First-principles data

Formula & Space group & Method & Magnetic moment [Bohr magnetons per atom] \\
\hline
hexagonal Sr6ZnBi2 & P-62m & r²SCAN+rVV10 & 0.06 \\
MnCo3Si4 & R3 & DFT (r2SCAN) & 0.25 \\
rhombohedral CsNpBr6 & R-3m & r²SCAN+U & 0.00 \\
orthorhombic Gd2Al3Ge4 & Cmce & DFT (r2SCAN) & 1.58 \\
orthorhombic BaFe3Sn6 & Cmcm & DFT (r2SCAN) & 0.00 \\
monoclinic CrPaSe4 & C2/c & DFT (r2SCAN) & 0.50 \\
orthorhombic CoPdPt14 & Amm2 & DFT (r2SCAN) & 0.00 \\
triclinic Pb2Mn2CrO9 & P-1 & r²SCAN+U & 0.43 \\
orthorhombic Y2MnB10 & Pbam & DFT (r2SCAN) & 0.00 \\
monoclinic NaAg2SeCl8 & P2/m & r²SCAN+rVV10 & 0.00 \\
cubic SrNi3Ti4O12 & Im-3 & r²SCAN+U & 0.30 \\
Li6FeO6 & R-3 & r²SCAN+U & 0.31 \\
tetragonal Fe2Ni9Ag & P4/mmm & DFT (r2SCAN) & 1.03 \\
rhombohedral Zr3Cr2Mn7 & R-3m & DFT (r2SCAN) & 0.56 \\
tetragonal LaRhBi2 & P4/nmm & r²SCAN+rVV10 & 0.11 \\
La3Al3Si & Imm2 & DFT (r2SCAN) & 0.16 \\
Cs3WBr8 & Cmc21 & r²SCAN+U+rVV10 & 0.08 \\
monoclinic Ba2Cu2NpSe5 & C2/m & r²SCAN+rVV10 & 0.00 \\
cubic ordered Hf0.5Zr0.5Co & Fm-3m & DFT (r2SCAN) & 0.48 \\
tetragonal Ti4Mn3Ga & P4/mmm & DFT (r2SCAN) & 0.19 \\
Ag5CuBr12 & P-1 & r²SCAN+U+rVV10 & 0.00 \\
tetragonal La2NiIr3As4 & P-4m2 & DFT (r2SCAN) & 0.00 \\
tetragonal V3Mn2 & P4/mmm & DFT (r2SCAN) & 0.03 \\
tetragonal NbFePt6 & P4/mmm & DFT (r2SCAN) & 0.00 \\